Simulation summary

* (112̄0)-oriented GaInPdBa surface (No. 160), 8.9 Å slab: DFT-PBEsol vacuum work function 3.28 eV
* (010)-oriented RhTa₅ surface (No. 65), 20.3 Å slab: DFT (r2SCAN) vacuum work function 4.76 eV
* (110)-oriented Pd₂ZrMg surface (No. 123), 6.8 Å slab: optB88-vdW vacuum work function 4.18 eV
* Pt₂ZrSr, (110)-cut slab, thickness ≈ 10 Å, indices referred to the ordered cell, La substituted for the outermost Sr: DFT (r2SCAN) vacuum work function 3.12 eV
* (110)-oriented orthorhombic platinum silicide surface, 7.6 Å slab: GAM vacuum work function 4.67 eV [lab value: PtSi (Pnma): work function 4.97 eV]
* USi (Pnma), (010) surface, 5.2 Å film: DFT (r2SCAN) (remark: doubtful) vacuum work function 3.78 eV
* CN, (010)-cut slab, roughly 11 Å in thickness, outermost C sites occupied by Ge: DFT-PBEsol vacuum work function 4.87 eV
* (100)-oriented PtSr₂I surface (No. 11), 12.3 Å slab: DFT-PBEsol vacuum work function 2.28 eV